the Ti-Au-Al compound Ti3Au4Al in I4/mmm was studied in HSE06, where its average DOS within approximately ±0.2 eV of the Fermi level equals 0.388 states/eV per atom, its spin polarization near the Fermi level equals 8.18 % and its largest atomic spin magnetic moment equals 0.940 μ_B.
the CuPSe(001) surface in Pnma (8.0 Å film) was studied in HSE06, where its average DOS within approximately ±0.2 eV of the Fermi level equals 0.482 states/eV per atom.
Within HSE06, the (110) surface of Zr-Ti-Mn compound ZrTi2Mn in P4/mmm (8.5 Å film) is found to have an average DOS within approximately ±0.2 eV of the Fermi level of 0.729 states/eV per atom.
The (110) surface of CaMgY2 in P4/mmm (7.9 Å film) was studied in HSE06, where its average DOS within approximately ±0.2 eV of the Fermi level equals 0.893 states/eV per atom.
The (11-20) surface of La-Rh-Co-Ga compound LaRh2CoGa4 in R-3m (4.2 Å film) was studied in r²SCAN, where its average DOS within approximately ±0.2 eV of the Fermi level equals 0.617 states/eV per atom.
Ti4Ir2Co in R-3m was studied in HSE06, where its average DOS within approximately ±0.2 eV of the Fermi level equals 0.457 states/eV per atom, its spin polarization near the Fermi level equals 34.05 % and its largest atomic spin magnetic moment equals 1.828 μ_B.
The (110) surface of Sc-Ti-Co compound ScTiCo2 in Fm-3m (6.4 Å film) was studied in PBEsol (remark: doubtful), where its average DOS within approximately ±0.2 eV of the Fermi level equals 0.838 states/eV per atom.
The (110) surface of Pd-Al compound PdAl in P213 (10.3 Å film) was studied in HSE06 (remark: doubtful), where its average DOS within approximately ±0.2 eV of the Fermi level equals 0.356 states/eV per atom.
Within HISS, ScCuIn in P-62m is found to have an average DOS within approximately ±0.2 eV of the Fermi level of 0.262 states/eV per atom.
the Mn-Au-Ag compound MnAu2Ag in I-4m2 was studied in LDA, where its average DOS within approximately ±0.2 eV of the Fermi level equals 0.419 states/eV per atom, its mean Fermi velocity ⟨vF⟩ equals 6.479 10⁵ m/s, its spin polarization near the Fermi level equals -29.51 % and its largest atomic spin magnetic moment equals 3.829 μ_B.
The (100) surface of tantalum nickel silicide (TaNiSi) in Pnma (9.2 Å film) was studied in HSE06, where its average DOS within approximately ±0.2 eV of the Fermi level equals 0.641 states/eV per atom.
Within HSE06, Ru2AlP in Cmcm is found to have an average DOS within approximately ±0.2 eV of the Fermi level of 0.195 states/eV per atom.